Simulation summary

formula & symmetry & system & method & remark & result \\
\hline
La2NSeF & C2/m & (110) surface, 11.4 Å film & HISS & - & calculated minimum direct band gap 3.406 eV \\
CaCu4In & F-43m & - & PBEsol & - & DOS within ~0.4 eV of E$_{F}$ 0.434 states/eV per atom \\
monoclinic Au$_{5}$Cu$_{7}$ & C2/m & $\mathrm{V_{Cu}}^{0}$ (site 3 of 4), supercell of 36 atoms, under copper-rich conditions & r2SCAN+D3(BJ)-ATM+SOC & doubtful: it includes the strain energy of another functional's geometry & ΔE$_{f}$ 0.94 eV \\
gamma-nickel orthosilicate & - & $\mathrm{Cl_{O}}$, substitution level 1/16 & r2SCAN+rVV10 & - & net spin magnetisation per cell 15 μ_B; largest local spin magnetic moment μ$_{spin}$ 1.659 μ_B \\
rhombohedral VMo$_{6}$ & R$\bar{3}$m & (0001) face, 18.8 Å thick film & PBEsol & - & γ$_{surf}$ 3.36 J m⁻² \\
WMoSe3Te & P-3m1 & Sb substituting for Te, 1 in 8 & r2SCAN+rVV10 & - & substitution energy 1.20 eV \\
tetragonal Ti$_{2}$Ni$_{2}$Al & P4/mbm & (101) face, 9.6 Å thick film & HSE06 & doubtful: it includes the strain energy of another functional's geometry & γ$_{surf}$ 2.21 J m⁻² \\
orthorhombic CuSbSe & Pnma & $\mathrm{V_{Sb}}^{0}$, 24-atom supercell, referenced to the pure elements & PET-OMAD-S (machine-learned potential) & - & ΔE$_{f}$ 1.08 eV \\
trigonal Mg$_{3}$Y$_{3}$PtPd$_{2}$ & P31m & $\mathrm{Pt_{Y}}^{0}$, 54-atom host supercell & MS1 & - & DOS within ~0.4 eV of E$_{F}$ 0.641 states/eV per atom \\
tetragonal PrFe$_{2}$Si$_{2}$ & I4/mmm & - & MS0 & - & magnetization M 0.69 μ_B/atom \\
ordered Zn$_{0.5}$Cd$_{0.5}$S$_{0.25}$Se$_{0.25}$Te$_{0.5}$ & Amm2 & - & HSE06 & doubtful: it includes the strain energy of another functional's geometry & mixing energy relative to Cd$_{4}$SSeTe$_{2}$ and Zn$_{4}$SSeTe$_{2}$ in the Amm2 structure 12.18 meV/atom \\
tetragonal MgLaGa$_{2}$Al & I$\bar{4}$m2 & $\mathrm{V_{Mg}}^{0}$, 25-atom supercell, referenced to the pure elements & HSE06 & doubtful: it includes the strain energy of another functional's geometry & ΔE$_{f}$ 0.85 eV \\
monoclinic TiTa$_{2}$Te$_{4}$ & C2/m & (110) face, 6.9 Å thick film & r2SCAN & doubtful: it includes the strain energy of another functional's geometry & γ$_{surf}$ 0.64 J m⁻² \\
HfAu5Zn4 & P4/mmm & Ga substituting for Zn (site 1 of 2), 1 in 16 & r2SCAN & - & DOS within ~0.4 eV of E$_{F}$ 0.363 states/eV per atom \\
tetragonal USbS & P4/nmm & $\mathrm{Ti_{U}}$, substitution level 1/8 & PBEsol & - & a-axis length 4.020 Å; cell parameter along the c axis 8.106 Å; mean dopant–neighbour distance over the 5 closest atoms 2.693 Å; atomic volume change ΔΩ/Ω$_{0}$ -0.245 % \\
hexagonal Zr$_{4}$ZnInC$_{2}$ & P$\bar{6}$m2 & (11$\bar{2}$0) face, 5.0 Å thick film & r2SCAN & - & γ$_{surf}$ 1.97 J m⁻² \\